Calculated properties

| crystal | symmetry | system | functional | result |
|---|---|---|---|---|
| PdPtNi<sub>2</sub>V<sub>2</sub> | Pmm2 | (100) biaxial strain, ε = -1.5% | CHGNet 0.3.0 (machine-learned potential) | lowest optical phonon frequency at Γ (imaginary shown as negative) 35.01 cm^-1 |
| Al<sub>3</sub>AgAs<sub>2</sub>Te<sub>2</sub> | P-4m2 | - | DFT-r2SCAN | lowest optical phonon frequency at Γ (imaginary shown as negative) 33.29 cm^-1; mean electronic dielectric constant ε<sub>∞</sub> 8.006; isotropically averaged refractive index n(λ → ∞) 2.829 |
| Pd<sub>2</sub>TaTiSi<sub>2</sub> | Amm2 | - | HISS+SOC | volume 14.9 Å3/atom |
| AuLiP<sub>2</sub> | C2/m | - | sX-LDA | calculated lowest direct bandgap 1.837 eV |